Simulation summary

crystal, space group, case, theory, D(E) averaged from about 0.4 eV below to about 0.4 eV above E_F [states/eV per atom]
Sc4BBi2, I4/mmm, "Si substituting for Bi, 1 in 10", N12, 0.603
tetragonal intermetallic Nb5W3, P4/mmm, "neutral tungsten vacancy defect (VW) (site 1 of 2), 32-atom simulation cell", rMS-RPBEl, 0.894